the reaction SiI3OC(CH3)(CHC(CH3)(O))* → acac* + SiI3* on Ni/Si-terminated NiSi(010) (axes b < a < c), acac: acetylacetonate; harmonic transition-state theory on optB88-vdW//rev-vdW-DF2 (remark: the same calculation in rev-vdW-DF2 missed its lab check on barriers; an adsorbate has partly split; it probably has a faster way to split; only an estimate, as no saddle converged); log10 k$_b$ (s⁻¹ per site, unit coverages) at 300 °C -1.7
reaction Rh(C2H4)(Cp)* → Rh(Cp)* + C2H4* on Rh(100); harmonic transition-state theory on optB88-vdW//rev-vdW-DF2 (remark: the same calculation in rev-vdW-DF2 missed its lab check on barriers; the barrier may be far too high, as the path may not begin at the reactant's lowest pose); log10 k$_b$ (s⁻¹ per site, unit coverages) at 300 °C 8.2